Calculated properties

formula, system, theory, remark, migration barrier at a hydrostatic volume change of -1.5% [eV], migration barrier at a hydrostatic volume change of +1.5% [eV], migration barrier at -2% biaxial strain in the (001) plane in the most favourable orientation [eV], migration barrier at -1% strain under uniaxial stress along [110] in the most favourable orientation [eV], migration barrier at +1% strain under uniaxial stress along [110] in the most favourable orientation [eV]
cubic Sc2O3, "interstitial Ge (Ge_i) diffusion, path: the lowest for long-range travel, charge +4", DFT-r2SCAN, a rival form or path lies close; not checked against measurements, 1.883, 1.683, 1.680, 1.688, 1.606